Calculated properties

We ran HISS on fluorine incorporated in place of oxygen in a low-density amorphous InGaZnO4 network (mass density 5.53 g/cm³) (at an O site originally bonded to Zn at 1.82 Å, Ga at 1.90 Å, In at 2.21 Å, In at 2.49 Å) (remark: a learned potential made the glass; not checked against measurements; one site in one model) and found that its energy of the oxygen vacancy filling reaction with half a molecule of F2 (defect charge 0 unfilled and +1 filled, Fermi level at the conduction band minimum, negative if favoured) is -3.88 eV and its energy of the oxygen vacancy filling reaction with half a molecule of F2 (defect charge +2 unfilled and +1 filled, Fermi level at the conduction band minimum, negative if favoured) is -4.90 eV.